First-principles data

| Formula | Space group | System | Theory | Remark | Result |
|---|---|---|---|---|---|
| 4H-carborundum | - | antisite Si on the C sublattice, quasi-cubic C site, spin moment 1 μB in charge state +1 and 0 μB in charge state 0 | DD-r²SCAN | - | charge-state transition level (1+/0) referenced to the VBM 0.42 eV; charge-state transition level (1+/0) under the CBM 3.08 eV |
| tetragonal HfSiO₄ (hafnium(IV) silicate) | I4₁/amd, no. 141 | Ru at an interstitial site | r²SCAN with HSE06 band edges | a lower state may be missing; less sure for a partly filled d or f shell; a charge may not be stable; the host's gap may be too narrow | charge-state transition level (2+/1+) referenced to the VBM 3.91 eV; charge-state transition level (2+/1+) under the CBM 3.33 eV; charge-state transition level (1+/0) referenced to the VBM 4.12 eV; charge-state transition level (1+/0) under the CBM 3.13 eV |
| m-hafnium(IV) oxide | - | Er dopant on a Hf site | r²SCAN with HSE06 band edges + a polaron self-interaction correction | a charge may not be stable; the host's gap may be too narrow; the carriers probably lie mostly on the host's atoms; this method missed its lab check; 4f levels left out | charge-state transition level (0/1−) referenced to the VBM 0.77 eV; charge-state transition level (0/1−) under the CBM 4.91 eV |
| free-standing 1T-HfSe₂ monolayer with Sn at the Hf site | - | - | HSE | such values missed their lab check | charge-state transition level (0/1−) referenced to the VBM 1.02 eV; charge-state transition level (0/1−) under the CBM 0.34 eV; (0/-1) transition level referenced to vacuum -5.11 eV |
| cubic diamond (carbon) | - | H at an interstitial site | r²SCAN with HSE06 band edges | the host's gap may be too narrow; not checked against measurements | charge-state transition level (1+/0) referenced to the VBM 1.52 eV; charge-state transition level (1+/0) under the CBM 3.78 eV; charge-state transition level (0/1−) referenced to the VBM 3.94 eV; charge-state transition level (0/1−) under the CBM 1.36 eV |
| beta-trisilicon tetranitride | P6₃/m, no. 176 | As dopant on a Si site, μ_tot(q = -4) = 1 μB, μ_tot(q = -5) = 0 μB | HISS | it has rearranged away from the named sites; one charge is never the lowest (negative U); an unsure charge correction; this method missed its lab check | charge-state transition level (4−/5−) referenced to the VBM 6.02 eV; charge-state transition level (4−/5−) under the CBM 0.60 eV |
| rutile MgF2 | P42/mnm | S on F's site | G₀W₀@r²SCAN + r²SCAN relaxation energies | an unsure finite-size correction; the carriers may be the host's own; a charge may not be stable; the host's gap may be too narrow; not converged with the cell's size; not checked against measurements | charge-state transition level (4+/3+) referenced to the VBM 1.87 eV |
| O₂ incorporated substitutionally on the sulfur sublattice of a free-standing GaS monolayer | - | - | rev-vdW-DF2 | an unsure charge correction; such values missed their lab check | charge-state transition level (1−/2−) referenced to the VBM 3.38 eV; charge-state transition level (1−/2−) under the CBM -0.95 eV; (-1/-2) transition level referenced to vacuum -3.06 eV |